Formula & Space group & Case & Method & Result \\
\hline
MnTi$_{3}$O$_{8}$ & Cmmm, No. 65 & - & r2SCAN+U & K$_{0}$ 236 GPa \\
Li3AlHfO5 & Cm & - & HSE06 & calculated E$_{gap}$ 6.7 eV \\
Zr$_{3}$Fe$_{5}$Al & P6$_{3}$/mcm, No. 193 & - & r2SCAN & magnetization M 0.8 μB/atom \\
BiTa3O9 & P21/m & - & r2SCAN & K$_{0}$ 120 GPa \\
Co$_{2}$AlSi & Fm$\bar{3}$m, No. 225 & - & r2SCAN & shear modulus of elasticity 123 GPa; Young's modulus (Y) 312 GPa \\
BaLa$_{2}$O$_{4}$ (001) & Cmcm, No. 63 & - & r2SCAN & surface energy per unit area 0.7 J m⁻² \\
ZnV$_{2}$O$_{6}$ & P$\bar{1}$, No. 2 & - & r2SCAN & shear modulus of elasticity 51 GPa; Young's modulus (Y) 129 GPa \\
Ta$_{2}$SiO$_{7}$ & C2/c, No. 15 & - & HSE06 & calculated E$_{gap}$ 5.2 eV \\
Mg$_{2}$TiB$_{4}$ & R$\bar{3}$m, No. 166 & - & r2SCAN & mass density 3.08 g/cm³; signed distance to the hull of all other phases (positive above) 37 meV per atom; E$_{coh}$ per atom 5.20 eV per atom; N(E$_{F}$) 0.16 per eV per atom \\
BaPbCdF6 & P3m1 & element: F, temperature: 800, vacancies: 0 & PET-MAD corrected by r2SCAN+U, by classical dynamics & log₁₀ F tracer diffusivity (or upper bound) in the defect-free crystal at 800 K from MD with a DFT-corrected potential -5.17 cm²/s; log F-ion conductivity (or upper bound) of the defect-free crystal at 800 K 0.08 log₁₀ of S/cm; Arrhenius activation energy of fluorine diffusivity in the pristine bulk crystal from MD simulations using a DFT-corrected machine-learning potential 0.34 eV \\
PdHf$_{7}$O$_{16}$ (011) & C2/c, No. 15 & - & r2SCAN & surface energy per unit area 1.5 J m⁻² \\
Ba$_{3}$MgAu$_{5}$ & Pmmn, No. 59 & - & r2SCAN & atomic volume 29 Å³/atom \\